- BiSbSeS₂, 2D sheet: SevenNet-0 (machine-learned potential) alloy formation energy referenced to the corresponding BiSbS₃ and BiSbSe₃ sheets 3.596 meV/atom